Simulation summary

Task: estimate the GGA-PBEsol result for the point defect Se$_{Te}$ (site 2 of 2) in RhPd$_3$Te$_6$ [R3, #146] (1 in 18).
Answer: D(E) averaged from about 0.4 eV below to about 0.4 eV above E$_F$ 0.550 states/eV per atom

Q: What does r2SCAN+SOC give for TaCu$_2$Al [P4mm, #99]?
A: The D(E) averaged from about 0.4 eV below to about 0.4 eV above E$_F$ is 0.365 states/eV per atom.

Task: estimate the SOGGA result for TaPtGe [P2$_1$/m, #11].
Answer: D(E) averaged from about 0.4 eV below to about 0.4 eV above E$_F$ 0.357 states/eV per atom

Task: estimate the BEEF-vdW result for a neutral Fe-on-Hf antisite in HfFe2Al [P4/mmm] (32-atom cell).
Answer: D(E) averaged from about 0.4 eV below to about 0.4 eV above E$_F$ 0.923 states/eV per atom, electron spin polarization in an energy window around E$_F$ -27.87 %, net magnetic moment of the simulation cell (spin only) 7.555 μB and largest atomic spin magnetic moment 2.310 μB

Q: What does r²SCAN give for the point defect Ga$_{Al}$ (next to 11 Al, 2 Cu, 1 Ir and 1 Ru) in RuIrCu$_2$Al$_8$ [C222, #21] (1 in 24)?
A: The D(E) averaged from about 0.4 eV below to about 0.4 eV above E$_F$ is 0.356 states/eV per atom.

Task: estimate the r2SCAN+SOC result for CaPt$_3$B [Pm, #6].
Answer: D(E) averaged from about 0.4 eV below to about 0.4 eV above E$_F$ 0.349 states/eV per atom

Task: estimate the HSE result for Ti5C4O [R-3m].
Answer: D(E) averaged from about 0.4 eV below to about 0.4 eV above E$_F$ 0.295 states/eV per atom

Task: estimate the r²SCAN result for the point defect Sn$_{Al}$ (next to 6 Al and 6 Ga) in Ga$_2$Al$_3$ [R$\bar{3}$m, #166] (1 in 21).
Answer: D(E) averaged from about 0.4 eV below to about 0.4 eV above E$_F$ 0.354 states/eV per atom